* monoclinic ScHf5N6 in C2/m, neutral N vacancy (site 2 of 2), simulation box of 36 atoms: r²SCAN average displacement of first-nearest-neighbor atoms away from the defect site 0.026 Å, largest displacement magnitude among host-lattice atoms 0.054 Å
* tetragonal AgBGeO4 in I-4, neutral Ge vacancy, simulation box of 28 atoms: r²SCAN average displacement of first-nearest-neighbor atoms away from the defect site 0.414 Å, largest displacement magnitude among host-lattice atoms 0.855 Å
* monoclinic In2Al5P4Sb3 in Cm, neutral P-on-Sb antisite (next to 3 Al and 1 In), simulation box of 70 atoms: r²SCAN average displacement of first-nearest-neighbor atoms away from the defect site -0.210 Å, largest displacement magnitude among host-lattice atoms 0.220 Å
* tetragonal MgCdZnO3 in P-4m2, neutral O vacancy (next to 2 Cd and 2 Zn), simulation box of 48 atoms: r²SCAN average displacement of first-nearest-neighbor atoms away from the defect site -0.194 Å, largest displacement magnitude among host-lattice atoms 0.325 Å
* YbPd in Pm-3m, neutral Yb vacancy, 32-atom cell: r²SCAN average displacement of first-nearest-neighbor atoms away from the defect site 0.142 Å, largest displacement magnitude among host-lattice atoms 0.233 Å
* orthorhombic ScTiCu4Al2 in Fddd, neutral Sc-on-Al antisite, simulation box of 32 atoms: r²SCAN average displacement of first-nearest-neighbor atoms away from the defect site 0.047 Å, largest displacement magnitude among host-lattice atoms 0.093 Å
* hexagonal Zr3VC2 in P6_3/mmc, neutral C vacancy, simulation box of 36 atoms: r²SCAN (remark: not the ground state) average displacement of first-nearest-neighbor atoms away from the defect site 0.093 Å
* Hf6MnZn5 in Immm, neutral Hf-on-Zn antisite (next to 8 Hf), 24-atom cell: GGA-PBEsol average displacement of first-nearest-neighbor atoms away from the defect site 0.053 Å, largest displacement magnitude among host-lattice atoms 0.079 Å
* V13Mo3 in Amm2, neutral V vacancy (site 3 of 7), 32-atom cell: r²SCAN average displacement of first-nearest-neighbor atoms away from the defect site -0.032 Å, largest displacement magnitude among host-lattice atoms 0.139 Å
* tetragonal ordered Pt2Ge0.5Si0.5 in P4/mmm, neutral Pt-on-Ge antisite, simulation box of 24 atoms: r²SCAN average displacement of first-nearest-neighbor atoms away from the defect site 0.072 Å, largest displacement magnitude among host-lattice atoms 0.252 Å
* trigonal In5GaP4Sb2 in P3m1, neutral In vacancy (site 5 of 5), simulation box of 36 atoms: r²SCAN average displacement of first-nearest-neighbor atoms away from the defect site -0.504 Å, largest displacement magnitude among host-lattice atoms 0.625 Å
* hexagonal TaAgS2 in P6_3/mmc, neutral Ta vacancy, simulation box of 32 atoms: r²SCAN average displacement of first-nearest-neighbor atoms away from the defect site -0.026 Å, largest displacement magnitude among host-lattice atoms 0.146 Å
* trigonal Co2Ga3 in P-3m1, neutral Ga-on-Co antisite, simulation box of 30 atoms: r²SCAN average displacement of first-nearest-neighbor atoms away from the defect site 0.072 Å, largest displacement magnitude among host-lattice atoms 0.209 Å
* tetragonal Nb4CoAs in P4/mcc, neutral Co-on-Nb antisite, simulation box of 24 atoms: r²SCAN average displacement of first-nearest-neighbor atoms away from the defect site -0.067 Å, largest displacement magnitude among host-lattice atoms 0.152 Å
* hexagonal BaPtBi in P-6m2, neutral Pt-on-Bi antisite, simulation box of 24 atoms: r²SCAN average displacement of first-nearest-neighbor atoms away from the defect site -0.123 Å, largest displacement magnitude among host-lattice atoms 0.128 Å
* Co2NiCu5 in Pmm2, neutral Cu-on-Ni antisite, 32-atom cell: GGA-PBEsol average displacement of first-nearest-neighbor atoms away from the defect site 0.010 Å, largest displacement magnitude among host-lattice atoms 0.013 Å